According to r²SCAN, Si-doped Σ3 (112)[1-10] symmetric tilt grain boundary of fcc Rh (most stable interstitial site, one solute atom per 0.71 nm²) (remark: this method missed its lab check) has an energy change on moving the solute from a substitutional site in bulk Rh to the segregation site of -0.04 eV.